Ba2SrMn2O8 [R-3m] (-1.5% biaxial strain in the (0001) plane) was studied in MACE-MPA-0 (machine-learned potential), where its energy difference ΔE with respect to the unstrained lattice equals 2.449 meV/atom and its direction-averaged in-plane stress σ_ip (positive for tension) equals -1.746 GPa. Within SevenNet-l3i5 (machine-learned potential), Al4NAs3 [No. 38] (+0.5% biaxial strain in the (001) plane) is found to have an energy difference ΔE with respect to the unstrained lattice of 0.220 meV/atom and a direction-averaged in-plane stress σ_ip (positive for tension) of 0.356 GPa. Mg3CdTe4 [P-43m] (-0.5% uniaxial strain along [111]) was studied in PET-MAD-S 1.6 (machine-learned potential), where its energy difference ΔE with respect to the unstrained lattice equals 0.099 meV/atom and its uniaxial normal stress (compression negative) equals -0.209 GPa. Within GFN1-xTB (tight binding), Al3GaAs4 [No. 215] (+3% biaxial strain in the (001) plane) is found to have an energy difference ΔE with respect to the unstrained lattice of 8.939 meV/atom and a direction-averaged in-plane stress σ_ip (positive for tension) of 2.041 GPa. akimotoite (magnesium metasilicate) (+4.5% uniaxial strain along [0001], other dimensions held) was studied in DFT-PBEsol, where its energy difference ΔE with respect to the unstrained lattice equals 17.48 meV/atom and its uniaxial normal stress (compression negative) equals 13.96 GPa. AlIn3P4 [No. 121] (-0.8% biaxial strain in the (100) plane) was studied in PET-OMAD-S (machine-learned potential), where its energy difference ΔE with respect to the unstrained lattice equals 0.868 meV/atom and its direction-averaged in-plane stress σ_ip (positive for tension) equals -0.728 GPa. Within optB88-vdW, InAlN2 [No. 115] (+1% uniaxial strain along [100]) is found to have an energy difference ΔE with respect to the unstrained lattice of 0.884 meV/atom and a uniaxial normal stress (compression negative) of 2.135 GPa. RaS2 [No. 15] (-0.8% biaxial strain in the (001) plane) was studied in DFT-PBEsol, where its energy difference ΔE with respect to the unstrained lattice equals 0.583 meV/atom and its direction-averaged in-plane stress σ_ip (positive for tension) equals -0.384 GPa. Within GFN1-xTB (tight binding), gamma-trisilicon tetranitride [No. 227] (+0.8% uniaxial strain along [001]) is found to have an energy difference ΔE with respect to the unstrained lattice of 0.716 meV/atom and a uniaxial normal stress (compression negative) of 3.173 GPa. Within DFT-r2SCAN, Na2KPO3S [No. 8] (-0.5% biaxial strain in the (001) plane) is found to have an energy difference ΔE with respect to the unstrained lattice of 0.140 meV/atom and a direction-averaged in-plane stress σ_ip (positive for tension) of -0.281 GPa. hexagonal germanium(IV) oxide (+3% biaxial strain in the (0001) plane, other dimensions held) was studied in DFT (LDA), where its energy difference ΔE with respect to the unstrained lattice equals 6.312 meV/atom and its direction-averaged in-plane stress σ_ip (positive for tension) equals 2.524 GPa. NaBC [P63/mmc] (-1.5% biaxial strain in the (0001) plane) was studied in TM, where its energy difference ΔE with respect to the unstrained lattice equals 8.327 meV/atom and its direction-averaged in-plane stress σ_ip (positive for tension) equals -9.635 GPa. Cd7MgSSe7 [No. 156] (-1.5% biaxial strain in the (0001) plane) was studied in DFT (LDA), where its energy difference ΔE with respect to the unstrained lattice equals 3.714 meV/atom and its direction-averaged in-plane stress σ_ip (positive for tension) equals -1.382 GPa. half-Heusler IrTaGe (-2% biaxial strain in the (110) plane) was studied in rSCAN, where its energy difference ΔE with respect to the unstrained lattice equals 17.46 meV/atom and its direction-averaged in-plane stress σ_ip (positive for tension) equals -7.975 GPa. Within DFT-PBEsol, orthorhombic zinc silicon nitride [No. 33] (+1.8% shear strain between [001] and [100]) is found to have an energy difference ΔE with respect to the unstrained lattice of 0.984 meV/atom and a shear stress of 1.708 GPa. Within rVV10, I8BrCl3 [No. 1] (-1.5% biaxial strain in the (100) plane) is found to have an energy difference ΔE with respect to the unstrained lattice of 1.075 meV/atom and a direction-averaged in-plane stress σ_ip (positive for tension) of -0.308 GPa. Na2YBiTe3Se [Pm] (+2% biaxial strain in the (010) plane, other dimensions held) was studied in PET-MAD-S 1.6 (machine-learned potential), where its energy difference ΔE with respect to the unstrained lattice equals 4.776 meV/atom and its direction-averaged in-plane stress σ_ip (positive for tension) equals 1.190 GPa. Within DFT-PBEsol, FrKF2 [R-3m] (-2.4% biaxial strain in the (0001) plane) is found to have an energy difference ΔE with respect to the unstrained lattice of 3.845 meV/atom and a direction-averaged in-plane stress σ_ip (positive for tension) of -1.131 GPa. PdF4 (palladium(IV) fluoride) [No. 43] (+0.8% biaxial strain in the (001) plane) was studied in DFT-PBEsol, where its energy difference ΔE with respect to the unstrained lattice equals 0.440 meV/atom and its direction-averaged in-plane stress σ_ip (positive for tension) equals 0.711 GPa. Within DFT-r2SCAN, Cu2MgSiS4 [No. 31] (+0.5% biaxial strain in the (001) plane) is found to have an energy difference ΔE with respect to the unstrained lattice of 0.424 meV/atom and a direction-averaged in-plane stress σ_ip (positive for tension) of 0.728 GPa. Na4H2O2BrCl [No. 6] (-1% uniaxial strain along [010]) was studied in DFT (LDA), where its energy difference ΔE with respect to the unstrained lattice equals 0.312 meV/atom and its uniaxial normal stress (compression negative) equals -0.685 GPa. Within DFT-PBEsol, Cd5Se3Te2 [No. 160] (+1.5% uniaxial strain along [0001]) is found to have an energy difference ΔE with respect to the unstrained lattice of 1.191 meV/atom and a uniaxial normal stress (compression negative) of 0.840 GPa. Within CHGNet 0.3.0 (machine-learned potential), AlBN2 [No. 26] (-0.5% biaxial strain in the (001) plane) is found to have an energy difference ΔE with respect to the unstrained lattice of 0.576 meV/atom and a direction-averaged in-plane stress σ_ip (positive for tension) of -2.229 GPa. Within DFT-PBEsol, Hg4CdSeTe4 [R3m] (+1.2% shear strain between [11-20] and [0001]) is found to have an energy difference ΔE with respect to the unstrained lattice of 0.175 meV/atom and a shear stress of 0.140 GPa. Within DFT (LDA), CsAgSnCl6 [P312] (+6.75% shear strain between [11-20] and [1-100]) is found to have an energy difference ΔE with respect to the unstrained lattice of 1.535 meV/atom and a shear stress of 0.241 GPa. Within DFT (LDA), Pd2Ti [No. 139] (+2% uniaxial strain along [100]) (remark: doubtful) is found to have an energy difference ΔE with respect to the unstrained lattice of -4.407 meV/atom. Within GFN1-xTB (tight binding), Sn5Ge4Si [No. 44] (+2.25% shear strain between [001] and [100]) is found to have an energy difference ΔE with respect to the unstrained lattice of 1.015 meV/atom and a shear stress of 0.520 GPa. CdZnSSe [No. 8] (-0.5% biaxial strain in the (001) plane) was studied in DFT-PBEsol, where its energy difference ΔE with respect to the unstrained lattice equals 0.309 meV/atom and its direction-averaged in-plane stress σ_ip (positive for tension) equals -0.423 GPa. NaO2Cl [No. 15] (-0.5% uniaxial strain along [001]) was studied in DFT-PBEsol, where its energy difference ΔE with respect to the unstrained lattice equals 0.057 meV/atom and its uniaxial normal stress (compression negative) equals -0.235 GPa. Within DFT (LDA), CrCu2S4 [No. 111] (+1% biaxial strain in the (001) plane) is found to have an energy difference ΔE with respect to the unstrained lattice of 1.387 meV/atom and a direction-averaged in-plane stress σ_ip (positive for tension) of 1.403 GPa. Within PET-OMat-S (machine-learned potential), Mg4Zn3O7 [I4/mmm] (-4.5% biaxial strain in the (001) plane, other dimensions held) is found to have an energy difference ΔE with respect to the unstrained lattice of 53.66 meV/atom and a direction-averaged in-plane stress σ_ip (positive for tension) of -21.96 GPa. Ga2NSb [No. 26] (+2.4% uniaxial strain along [100]) was studied in PET-OMat-S (machine-learned potential), where its energy difference ΔE with respect to the unstrained lattice equals 1.632 meV/atom and its uniaxial normal stress (compression negative) equals 1.142 GPa.